DFT results

- hexagonal TaMoS$_2$Te$_2$ (space group P$\bar{6}$m2, no. 187), +1.6% [0001] uniaxial strain: vdW-DF-cx electronic DOS in a window of about ±0.2 eV centered on the Fermi energy 0.745 states/eV per atom, strain energy 0.708 meV/atom, stress along the uniaxial loading direction (positive for tension) 0.854 GPa
- orthorhombic KTiOS (space group Pmm2, no. 25): PBE density 2.509 g cm⁻³, mean NN distance 2.235 angstrom, a 3.499 angstrom, length of lattice vector b 4.009 angstrom, c-axis length 6.369 angstrom, average distance from the S site to its 2 nearest neighbors 2.360 angstrom
- wurtzite silicon carbide, starting from the wurtzite structure: PBE+D3(BJ) calculated direct band gap 4.011 eV [experiment: SiC (cubic, F-43m): smallest direct gap 6.0 eV (300 K)]
- tetragonal CaPbTi$_2$O$_6$ (space group P4/mmm, no. 123), at 2 gigapascals: CHGNet 0.3.0 (machine-learned potential) cell volume per atom 12 Å3/atom
- monoclinic Fe$_3$Cu$_3$Se$_4$ (space group Cm, no. 8): revTPSS electronic DOS in a window of about ±0.2 eV centered on the Fermi energy 0.652 states/eV per atom, spin polarization around the Fermi energy 1.56 %, largest local magnetic moment (spin contribution) 2.404 μB
- monoclinic germanium carbide (space group Pm, no. 6), +1% [100] uniaxial strain: PBE a 5.066 angstrom, length of lattice vector b 2.809 angstrom, c-axis length 7.485 angstrom, density 5.541 g cm⁻³, mean NN distance 1.830 angstrom, shortest bond length from Ge to its first coordination sphere 2.047 angstrom
- tetragonal GeSiO$_4$ (space group I$\bar{4}$, no. 82), biaxial ε$_∥$ = -2%, (001) plane: CHGNet 0.3.0 (machine-learned potential) cell volume per atom 15 Å3/atom
- tetragonal La$_3$FeAl$_2$O$_9$ (space group P4/mmm, no. 123): CHGNet 0.3.0 (machine-learned potential) (remark: without LO-TO splitting) ω$_{max}$(Γ) 666 cm-1